First-principles data

Within r2SCAN+rVV10, Au single atom on pristine 1H-phase MoSe<sub>2</sub> monolayer, free-standing (at the transition state for passing through) is found to have a deformation energy, E<sub>def</sub>, of the 2D sheet of 5.77 eV.

S-substituted monoclinic HfO<sub>2</sub>(-111) (5.3 O/nm² replaced, initially bare surface) (1.31 nm² cell) was studied in r2SCAN+rVV10 (remark: from a provisional projection), where its ⟨ICOHP⟩ of intact Hf–O back bonds, before modification, surface Hf sites taking up 1 added S equals -4.50 eV and its average Hf-O back-bond ICOHP after surface modification (unbroken bonds, surface Hf with 1 added S) equals -4.55 eV.

Si on O's site in ZrO2 (space group Pca21) (on the 4a site with 3 Zr + 1 O neighbours at a mean 2.23 Å) was studied in G0W0@r2SCAN + r2SCAN relaxation energies (remark: a charge may not be stable; the host's gap may be too narrow; not converged with the cell's size; not checked against measurements), where its (+1/+2) thermodynamic transition level above the valence band edge equals 3.96 eV and its (0/+1) thermodynamic transition level above the valence band edge equals 3.88 eV.

An O atom (bonded to 1 In and 2 Ga; 2.45 Å from the defect) at interstitial H (charge -1; as H on metal; nearest metals Zn at 1.6 Å, Ga at 1.9 Å, Zn at 2.3 Å, Ga at 2.8 Å and Ga at 3.0 Å) in amorphous 2:3:1 indium-gallium-zinc oxide was studied in LAK on r2SCAN geometries (remark: such values missed their lab check; a learned potential made the glass; usually not the lowest form at this charge), where its oxygen-17 quadrupolar coupling C_Q equals 5.21 MHz.

MnP-type PdSi (space group #62) was studied in PBEsol (remark: not checked against measurements), where its Sharvin conductance per unit area through the (001) plane equals 0.464 ×10¹⁵ S/m², its Sharvin conductance per unit area through the (100) plane equals 0.604 ×10¹⁵ S/m², its Sharvin conductance per unit area through the (010) plane equals 0.503 ×10¹⁵ S/m², its Sharvin conductance per unit area through the (110) plane equals 0.547 ×10¹⁵ S/m², its Sharvin conductance per unit area through the (101) plane equals 0.579 ×10¹⁵ S/m² and its Sharvin conductance per unit area through the (011) plane equals 0.507 ×10¹⁵ S/m².

Within r2SCAN+rVV10, tetragonal (P42/nmc) ZrO2 with Mg on 3.12% of the cation sites and compensating vacancies on 1.56% of the O sites (stress-free, one quasi-random Zr31MgO63 cell) (remark: not checked against measurements) is found to have a mean high-frequency relative permittivity of 5.03.

an isolated pair of neutral Cs and Hg atoms (lowest electronic state found, positive if the Hg end is positive) was studied in scalar-relativistic r2SCAN, where its dipole moment at a separation of 0.9 Å equals -1.53 D, its dipole moment at a separation of 1 Å equals -1.63 D, its dipole moment at a separation of 1.1 Å equals -3.69 D, its dipole moment at a separation of 1.2 Å equals -4.72 D, its dipole moment at a separation of 1.3 Å equals -5.30 D and its dipole moment at a separation of 1.4 Å equals -5.70 D.

Within r2SCAN on HSE06 geometries, the Cu<sub>i</sub>-C<sub>Si</sub> complex in alpha-quartz O<sub>2</sub>Si (space group #154) (charge +2, spin 1/2, about C1 symmetry, nucleus: Cu with 3 O at 1.80 to 2.14 Å and 1 Si at 2.61 Å, part of the defect and with the most spin) (remark: transition-metal guests' couplings missed their lab check; the orbital term is left out, and may be large) is found to have a dipolar ⁶³Cu hyperfine coupling A<sub>dip</sub> (A∥ = A<sub>iso</sub> + 2A_dip) of 239 MHz.

the 8-formula-unit cell of α-PbO<sub>2</sub>-phase TiO<sub>2</sub> containing 2 Al and 2 Sb in place of Ti atoms (lowest arrangement found, stress-free) was studied in HSE06 on r2SCAN+rVV10 geometries (remark: the same calculation in r2SCAN+rVV10 missed its lab check; these methods wrongly put other TiO2 phases below rutile; the α-PbO2-type cell's phonons weren't tested), where its energy relative to rutile equals 57.2 meV per formula unit.

An N atom (in C2H6N; bonded to 2 C, and to Si of the surface) of reacted SiH3(NMe2) (split into SiH3 (on Si) and C2H6N (on Si)) on bare Si(100), with buckled dimers (p(2×2)) (coverage 0.85 per nm²) was studied in r2SCAN ΔSCF on r2SCAN+rVV10 geometries (remark: its lab check passed, but had no case like this; other products may be lower), where its E<sub>B</sub>(N 1s) (adsorbate-free surface E<sub>vac</sub> = 0, calibrated to one experimental line) equals 403.24 eV.

Within DLPNO-CCSD(T)/CBS//B3LYP-D4 plus ωB97M-V/SMD solvation, the aqueous-phase Cl<sub>2</sub> oxidation of the SiH<sub>2</sub>(SiH<sub>3</sub>)-SiH<sub>3</sub> cluster model of Si at its Si-Si bond (3 further explicit waters, etchant at 1 mol/L, one-step oxidation) (remark: this method missed its lab check; the change with temperature is unreliable) is found to have a log₁₀(k<sub>TST</sub>/s⁻¹) per bond (80 °C, [etchant] = 1 M) of -3.8.

Within LAK + Landauer transport, Ta at the (310)[001] Σ5 STGB of bcc Mo (substituting for Mo, 6.37 solute atoms per nm²) (remark: the same calculation in r2SCAN missed its lab check on pure metals' clean boundaries; the solute hardly binds there; the solute's site lies off the boundary plane; may not be converged) is found to have a ΔRA relative to the clean boundary of 0.186 fΩ m², a RA product of 0.889 fΩ m², a mean reflection coefficient for electrons of 51.3 % and an area-normalized Landauer conductance of 0.5770 ×10¹⁵ S/m².

Al(CH<sub>3</sub>CH(CH<sub>2</sub>)CH<sub>3</sub>)Cl<sub>2</sub> adsorbed at the (100) face of RuAl with Al termination was studied in RPBE//rev-vdW-DF2 (remark: the same calculation in rev-vdW-DF2 missed its lab check), where its adsorption energy E<sub>ads</sub> (negative = bound) equals -1.20 eV and its energy of formation from Al(s), CH<sub>4</sub>(g), HCl(g) and H<sub>2</sub>(g) equals -0.14 eV.

Within r2SCAN+rVV10 + harmonic transition-state theory on rescaled r2SCAN geometries and vibrations, interstitial oxygen diffusion in CW (space group #187) (in the fastest direction, along [001], under 1 bar each of H2O and H2, as if the solution stayed dilute and no compound formed) (remark: not checked against measurements; a lower path may have been missed) is found to have a log10 P (permeability in atoms/m/s, T = 100 °C) of -75.7, a log10 P (permeability in atoms/m/s, T = 400 °C) of -32.7 and a log10 P (permeability in atoms/m/s, T = 800 °C) of -12.6.

Within r2SCAN+rVV10, the reaction Si-CH3 + HCl → Si-Cl + CH4 of one molecule with one Si-CH3 bond in OSG (SiCOH) with one methyl group per Si atom (modeled as Si<sub>22</sub>C<sub>22</sub>O<sub>33</sub>H<sub>66</sub>) (at one 1.85 Å bond picked for a low transition state, with the attacked Si bonded to 2 O and 2 C, and the leaving C to 3 H and 1 Si at angles of 111°, 111° and 113° to the bond) (remark: not checked against measurements; the glass is a bond-switching model) is found to have an initial-state energy (molecule next to the bond) referenced to the free gas and the bare glass of -0.35 eV.

Within HSE06, a Re<sub>Ga</sub> center in zincblende AsGa (net spin 1 μB at charge +1 and 0 μB at charge 0) is found to have a (0/+1) thermodynamic transition level above the valence band edge of 0.27 eV and a donor ionization energy (0/+1) of 1.08 eV.